Calculated properties

clean Si(001)-2×1, reaction GeH3CH3(g) → GeH2CH3* + H* (dissociative adsorption) at neighbouring atoms of two dimers in one row (bare Si and bare Si), 2.36 nm² cell | rev-vdW-DF2//r²SCAN+rVV10 (remark: r2SCAN+rVV10 missed its lab check on barriers; other bonds change too; the product isn't quite the equation's) | E_a,rev: 1.63 eV
H-covered Si(001)-2×1, with one Ga atom just under the site, reaction H* + H* → H2(g) (recombinative desorption) at the two atoms of one dimer (Si-H and Si-H), slab model with a 2.36 nm² lateral cell | HSE06-D3(BJ)//r²SCAN+rVV10 (remark: r2SCAN+rVV10 missed its lab check on barriers) | reverse barrier height with respect to the products in their adsorbed state: 0.63 eV
beta-Si3N4 (0001) surface, 6.0 NH2/nm² + 6.0 NH/nm², reaction N-H* + SiMe3(NEt2) → N-SiMe3* + HNEt2 (first ligand exchange), slab model with a 1.50 nm² lateral cell | ωB97M-V//r²SCAN+rVV10 (remark: r2SCAN+rVV10 missed its lab check on barriers; a higher saddle may lie on the way; the by-product is still bonded) | reverse barrier height with respect to the products in their adsorbed state: 0.18 eV
near-interface oxygen vacancy in a-HfO2/a-InGa3Zn2O8, 2.0 Å into the amorphous HfO2 from interface 2, total charge +2, reaction: H in the O vacancy + H on a nearby anion → the vacancy + H2 | DFT-r2SCAN (remark: one path at one site in one model; not checked against measurements) | E_a,rev: 0.10 eV
fluorinated anatase TiO2(101), with 5.2 terminal F and 5.2 bridging F per nm², etch step *TiF2 + HF(g) → *TiF2-F + H (on 1 F) (HF splitting its H-F bond), simulation box with 1.16 nm² in-plane area | RPBE//r²SCAN+rVV10 (remark: not checked against measurements; other bonds change too; the product isn't quite the equation's) | E_a,rev: 0.94 eV
SiO2 on strained Si0.75Ge0.25(001), lattice-matched in-plane to Si, Si dangling bond (backed by two Si and one Ge, a centre of the Pb family) near the interface, 0.9 Å into the Si0.75Ge0.25 from interface 1, total charge 0, reaction: Si• + NH3 → Si-NH2 + H | RPBE (remark: one path at one site in one model; the bonds that change differ from those named; the released atom ends up bonded, not free; may include a change elsewhere in the stack; the products have a lower arrangement; not checked against measurements) | E_a,rev: 0.40 eV
near-interface oxygen vacancy in a-SiO2/a-InGaZnO4, 2.2 Å into the amorphous InGaZnO4 from interface 2, total charge +1, reaction: H in the O vacancy → the vacancy + H on a nearby anion | DFT-r2SCAN (remark: one path at one site in one model; the products have a lower arrangement; not checked against measurements) | E_a,rev: 1.07 eV | reaction energy: 0.13 eV
α-quartz SiO2(0001) with 9.7 geminal silanols per nm², etch step (*O)2SiF2 + Cl2(g) → (*O)SiClF2 + *OCl (Cl2 breaking the Si-O back bond), 1.44 nm² cell | r²SCAN+rVV10 (remark: this method missed its lab check on barriers; a ligand bridges two atoms, which the equation doesn't show; a lower path may exist) | E_a,rev: 0.41 eV
an O vacancy near the interface of SiO2 on 4H-SiC(11-20), 0.0 Å into the amorphous SiO2 from interface 1, total charge 0, reaction: Si-Si + H2 → Si-H + H-Si | r²SCAN+rVV10 (remark: one path at one site in one model; may include a change elsewhere in the stack; not checked against measurements) | E_a,rev: 1.78 eV
near-interface Ga dangling bond with three N back-bonds at Si3N4 on both polar faces of Al0.25Ga0.75N, 0.6 Å into the Al0.25Ga0.75N from interface 1, the metal face, (0001), of Al0.25Ga0.75N against Si3N4, total charge 0, reaction: Ga• + H2 → Ga-H + H | HISS (remark: one path at one site in one model; the released atom ends up bonded, not free; an end point may not be fully relaxed; more than one step, with one saddle converged; not checked against measurements) | E_a,rev: 0.14 eV
otherwise Cl-terminated Ge(001)-(2×1), reaction GeH4(g) → GeH3* + H* (dissociative adsorption) at the two atoms of one dimer (bare Ge and bare Ge), slab model with a 2.56 nm² lateral cell | HSE06-D3(BJ)//r²SCAN+rVV10 with a ωB97M-V cluster correction (remark: r2SCAN+rVV10 missed its lab check on barriers; other bonds change too; the product isn't quite the equation's) | E_a,rev: 0.68 eV
•Si≡(Ge,O,Si) dangling bond near the interface of the HfO2/SiO2/Si0.75Ge0.25(001) stack with the Si0.75Ge0.25 strained to Si, 0.6 Å into the Si0.75Ge0.25 from interface 1, the upper (001) face of Si0.75Ge0.25 against SiO2, total charge 0, reaction: Si-F + H2O → Si-OH + HF | HISS (remark: one path at one site in one model; more than one step, with one saddle converged; not checked against measurements) | E_a,rev: 1.46 eV
bare tetragonal SrTiO3(001), TiO2-ended, etch step NF3(g) → F (on 1 Ti) + NF2 (on 1 Ti), where the NF2 is held only through its F, with no bond from its N to the surface (NF3 breaking its N-F bond), 1.21 nm² cell | r²SCAN+rVV10 (remark: not checked against measurements; a far lower form of the product probably exists) | reverse reaction barrier: 1.13 eV
bare Ge(001)-2×1 surface, reaction BH3(g) → BH2* + H* (dissociative adsorption; BH2 goes to the Ge atom and H to the Si atom) at the two atoms of one dimer (bare Ge and bare Si), slab model with a 2.56 nm² lateral cell | r²SCAN+rVV10 (remark: this method missed its lab check on barriers; other bonds change too) | E_a,rev: 0.26 eV
threefold-coordinated Si atom bonded to two Si and one O, close to the Al2O3/Si(001) interface, 0.6 Å into the Si from interface 1, the upper (001) face of Si against Al2O3, total charge 0, reaction: Si• + H2O → Si-OH + H | LC-ωPBE (remark: one path at one site in one model; the released atom ends up bonded, not free; an end point may not be fully relaxed; more than one step, with one saddle converged; not checked against measurements) | E_a,rev: 1.06 eV
Si₂Ge-back-bonded Ge dangling bond near the interface of SiO2 with strain-free Si0.25Ge0.75(001), 0.9 Å into the Si0.25Ge0.75 from interface 1, total charge +1, reaction: Ge-H + H on an anion → bare Ge + H2 | HISS (remark: one path at one site in one model; the same calculation in HSE06 missed its lab check) | E_a,rev: 0.50 eV